Calculated properties

Calculations on the ordered In₀.₂₅Ga₀.₂₅Al₀.₅N(010) surface (Cm) (4.9 Å film) with PBE0@PBE yield a conduction band minimum below the vacuum level of 3.69 eV.

Calculations on a 2D sheet of Bi₂ScSbSe₂Te₄ (Pm) (2 layers) with HSE06 (remark: doubtful) yield an IP of 5.51 eV.